Formula, System, Theory, Remark, "Relaxation volume of the defect with charge -1, electron chemical potential at the VBM [Å^3]", "Charge-state -1 relaxation volume, Fermi level pinned to the conduction band edge [Å^3]", "dE_f/dε_∥ ((001) biaxial strain, tension positive, charge state -1, EF = E_VBM) [meV/%]", "dE_f/dε (uniaxial stress ∥ [100], tensile ε > 0, q = -1, EF = E_VBM) [meV/%]"
monoclinic HfO2, "Mg–Cu defect pair (Mg_Hf–Cu_i), minimum-energy configuration at every charge state", r2SCAN, not checked against measurements, 5.9, 5.1, -67, -77